Computed values

In3Al3Sb2As4 (P3m1)
functional: rMS-RPBEl
volume: 28.4 Å³/atom

AgRhS₂ (P3̄m1, no. 164)
functional: DFT-r2SCAN
density: 6.633 g/cm³
mean distance to the nearest neighbour: 2.500 Å
lattice constant a: 3.595 Å
lattice constant c: 6.150 Å
mean distance from the Ag site to its 8 nearest neighbours: 2.860 Å

Ba₂TlTaO₆ (Fm3̄m, no. 225)
functional: DFT-PBEsol
volume: 14.8 Å³/atom

NbVO₅ (Pmn2₁, no. 31), +0.8% biaxial strain in the (001) plane
functional: DFT (LDA)
calculated smallest direct gap: 1.987 eV

Cs2Ac2SeS3 (Pm), +1.6% uniaxial strain along [100]
functional: DD-RSH-CAM
calculated smallest direct gap: 4.267 eV

LiY₄Zn₂Al (R3̄m, no. 166)
functional: HISS
density of states within about 0.2 eV of the Fermi level: 0.657 states/eV per atom

Be3Hg2Se3Te2 (Cm)
functional: GW (G0W0@PBEsol)
calculated band gap: 1.11 eV

KSc₂F₇ (Cmmm, no. 65)
functional: mBEEF
volume: 14.4 Å³/atom

Ga₆P₄AsSb (P3m1, no. 156)
functional: DFT-r2SCAN
volume: 22.0 Å³/atom

cubic double perovskite Ba₂LuBiO₆
functional: r2SCANh+SOC
volume: 15.4 Å³/atom

HfAg₂ (P4/nmm, no. 129), at 5 GPa
functional: DFT-r2SCAN
calculated band gap: 0.00 eV

Be2HgZn3O6 (P3m1)
functional: DFT (LDA)
formation energy: -1.81 eV/atom

Ba3CaS4 (Cmmm)
functional: DFT-PBEsol
volume: 29.4 Å³/atom

PtCd (P4/nmm, no. 129)
functional: HISS+SOC
remark: doubtful
mean Fermi velocity: 7.897 10⁵ m/s

Ba2OsBiO6 (R-3)
functional: DFT-PBEsol
remark: not the ground state; without LO-TO splitting
highest zone-center phonon: 716 cm-1

CaAs₃ (C2/m, no. 12)
functional: DFT-PBEsol
bulk modulus: 47 GPa